We ran SevenNet-0 (machine-learned potential) on InN3Ti2 (P-3m1) and found that its lowest optical phonon frequency at Γ (imaginary shown as negative) is 112.9 cm^-1. When a (11-20)-oriented Ca2IN surface (R-3m) (d_slab = 7.5 Å) is calculated with HSE06@PBE, the theoretical min. direct gap is 2.291 eV. We ran r2SCAN on a neutral O vacancy (2-fold site) in Ag2O3 (Fdd2) (30-atom cell, Ag-rich) (remark: doubtful: it includes the strain energy of another functional's geometry) and found that its defect formation enthalpy ΔHf is 0.35 eV. When a freestanding sheet of GeS2Sn is calculated with PBE, the alloy formation energy referenced to the corresponding GeS and SnS sheets is 0.901 meV atom⁻¹. We ran r²SCAN+D3(BJ) on a neutral gallium vacancy defect (Vac_Ga) in D019 GaTi3 (periodic cell with 24 atoms) and found that its cell spin magnetic moment is 3.004 Bohr magnetons and its highest spin magnetic moment among all atomic sites is 0.487 Bohr magnetons. When In4Sb3N (P-43m) is calculated with PBE (remark: doubtful), the N(E) within ~0.4 eV of EF is 0.361 states/eV per atom. When a freestanding sheet of 2H-S2Ta (3-layer stack) is calculated with optB88-vdW, the N(E) within ~0.2 eV of EF is 0.764 states/eV per atom. We ran PBEsol on a neutral tungsten vacancy defect (Vac_W) in a sheet of SSeW (periodic cell with 36 atoms) and found that its theoretical largest spacing between adjacent energy levels near the Fermi level is 0.818 eV and its theoretical electronic gap between occupied and empty levels is 0.138 eV.